Calculations on CI3F (Pnma, orthorhombic) (at 6 gigapascals) with MACE-MPA-0+D3(BJ) (machine-learned potential) yield a volume of 25 Å³/atom.
Calculations on Cd2BiPSe6 (Cmc21, orthorhombic) with r2SCAN (remark: doubtful: it includes the strain energy of another functional's geometry) yield an energy of formation of -0.3 eV/atom.
With r2SCAN+SOC, we obtain for Hg4PbTe5 (R-3m, rhombohedral) (remark: doubtful) a density of states within about 0.2 eV of the Fermi level of 0.430 states/eV per atom.
Calculations on H4GeNBr3 (R3, rhombohedral) (cell parameters taken from H4GeNCl3) with rev-vdW-DF2 (remark: doubtful: it relaxed to a cell whose proportions differ from the given one's by over 8%) yield an onset of strong absorption (10 per μm) of 1.718 eV, a reflectance at 589 nm of 29.14 %, a refractive index at 589 nm of 3.035, an extinction coefficient at 589 nm of 0.923, a refractive index at 193 nm of 1.890 and an extinction coefficient at 193 nm of 0.762.
With SevenNet-0 (machine-learned potential), we obtain for Fe2Cu3Ge (P63/mmc, hexagonal) an energy of formation of 0.1 eV/atom.
With MACE-MPA-0 (machine-learned potential), we obtain for Li2TaNbO6 (Imm2) a volume of 13 Å³/atom.
With optB88-vdW, we obtain for CaMn2C2 (Fddd) (spins alternating (010) planes) (remark: doubtful: it includes the strain energy of another functional's geometry) an energy relative to the ferromagnetic start of 40.23 meV per Mn atom.
With LDA, we obtain for rock-salt NpAs (remark: without LO-TO splitting) a top optical phonon of 200 cm-1.